Calculated properties

HSE06 on r²SCAN geometries predicts that an O atom (bonded to 2 In, 1 Ga and 1 Zn; 3.16 Å from the defect) at an O vacancy (charge +2; the missing O was bonded to 2 In, 1 Ga and 1 Zn; nearest metals Ga at 2.1 Å, In at 2.4 Å, Zn at 2.6 Å, In at 2.8 Å and Zn at 3.2 Å) in amorphous InGaZnO4 (remark: such values missed their lab check; a learned potential made the glass; includes a lasting rearrangement of the glass) has a nuclear quadrupole coupling constant C_Q of ¹⁷O of 2.39 MHz.